Calculated properties

crystal  symmetry  theory  result  experiment
Mg3Te2Se  Cc  HSE06  calculated lowest direct bandgap 3.20 eV  -
tetragonal ZrO2  -  HSE06  calculated lowest direct bandgap 5.83 eV; calculated Eg^SOC 5.74 eV; crystal density 6.11 g/cm^3; E_hull (compound itself excluded from the hull) 33 meV/atom  band gap 5.8 eV (tetragonal), density 6.0939 g/cm³ (tetragonal); ZrO2 (tetragonal, P42/nmc): smallest direct gap 5.87 eV (film, nanostructure, 5 nm layers in Al2O3 nanolaminate, Al2O3 absorption subtracted, optical transmission and reflection)
LiSr3OsO6  C2, No. 5  HSE06  calculated lowest direct bandgap 2.91 eV  -
MnFe2O4  R-3  r2SCAN+U  calculated lowest direct bandgap 2.75 eV  -
CaCd2Br6  P-31m, No. 162  HSE06  calculated lowest direct bandgap 4.03 eV; calculated Eg^SOC 3.91 eV  -
Cs7KTl4Mn4Br12Cl12  C2, No. 5  HSE06  calculated lowest direct bandgap 1.13 eV  -
Si3As2Se3  P-1, No. 2  r2SCAN+rVV10  calculated lowest direct bandgap 1.58 eV  -
NiSi2O5  Pbcm, No. 57  r2SCAN+U  calculated lowest direct bandgap 4.36 eV  -
Mg3Ga2N4  C2/m, No. 12  r2SCAN  calculated lowest direct bandgap 1.37 eV  -
YAu3S3  P63/mmc, No. 194  r2SCAN+rVV10  calculated lowest direct bandgap 0.16 eV  -
Sn2TcO6  Pbcn, No. 60  HSE06  calculated lowest direct bandgap 2.90 eV  -
Ruddlesden-Popper Ba2ZrO4  -  r2SCANh  calculated lowest direct bandgap 4.64 eV; crystal density 6.05 g/cm^3; E_hull (compound itself excluded from the hull) -9 meV/atom  -